{"formula": "tetragonal Ag2MnGeSe4", "sg": "I-42m", "xc": "DFT (PBEsol)", "remark": "not the ground state", "formation energy [eV/atom]": -0.06}
{"formula": "Co4NiRuCu2", "sg": "P2/m", "xc": "PET-OMat-S (machine-learned potential)", "formation energy [eV/atom]": 0.18}
{"formula": "orthorhombic barium monogermanide", "sg": "Cmcm", "xc": "DFT (PBE)", "formation energy [eV/atom]": -0.62}
{"formula": "rhombohedral Y3LaO6 (yttrium lanthanum oxide)", "sg": "R3", "xc": "MACE-MPA-0 (machine-learned potential)", "formation energy [eV/atom]": -3.64}
{"formula": "tetragonal TaTiN (tantalum titanium nitride)", "sg": "P4/nmm", "xc": "r2SCAN meta-GGA", "remark": "doubtful: it includes the strain energy of another functional's geometry", "formation energy [eV/atom]": -0.91}
{"formula": "rhombohedral intermetallic La3Pt2", "sg": "R-3", "xc": "BLYP", "formation energy [eV/atom]": -1.09}
{"formula": "Y6ScGaN8", "sg": "P2/m", "xc": "DFT (PBEsol)", "formation energy [eV/atom]": -1.63}
{"formula": "hexagonal GeHfO4", "sg": "P-6m2", "xc": "LAK", "remark": "doubtful: it includes the strain energy of another functional's geometry", "formation energy [eV/atom]": -2.72}
{"formula": "orthorhombic TiSi2O6", "sg": "C222", "xc": "r2SCAN meta-GGA", "remark": "doubtful: it includes the strain energy of another functional's geometry", "formation energy [eV/atom]": -3.08}
{"formula": "trigonal Sn4Si4C5Ge3", "sg": "P3m1", "xc": "r2SCAN meta-GGA", "remark": "doubtful: it includes the strain energy of another functional's geometry", "formation energy [eV/atom]": 0.38}
{"formula": "cubic intermetallic TiTaNi4", "sg": "F-43m", "xc": "DFT (PBEsol)", "remark": "doubtful: it includes the strain energy of another functional's geometry", "formation energy [eV/atom]": -0.30}
{"formula": "tetragonal GeLaYO4", "sg": "I4mm", "xc": "DFT-LDA", "remark": "doubtful: it includes the strain energy of another functional's geometry", "formation energy [eV/atom]": -2.85}